DFT results

When cubic ZrSnPt₆ [Fm3̄m, cubic] is calculated with TM, the electronic density of states near the Fermi level (within about 0.4 eV) is 0.281 states/eV per atom and the ΔH_mix relative to ZrPt₃ (Pm3̄m) and SnPt₃ (Pm3̄m) is 30.89 meV per atom.
We ran rVV10 on Sn7GeAs8Se8 [P2] (at 4 GPa) and found that its lowest optical phonon frequency at Γ (imaginary shown as negative) is 23.84 1/cm.
When cubic Ag₃Ga [Pm3̄m, cubic] (-1.6% isotropic strain within the (111) plane) is calculated with rSCAN, the electronic density of states near the Fermi level (within about 0.2 eV) is 0.298 states/eV per atom and the avg. Fermi velocity vF is 11.90 10⁵ m/s.
We ran PET-MAD-S 1.6 (machine-learned potential) on RbLi2InBr6 [R-3] and found that its Voigt–Reuss–Hill shear modulus is 7.43 GPa, its E_Hill is 19.00 GPa, its single-crystal elastic constant C11 is 32.78 GPa, its single-crystal elastic constant C12 is 9.96 GPa, its single-crystal elastic constant C13 is 6.94 GPa and its single-crystal elastic constant C33 is 20.19 GPa.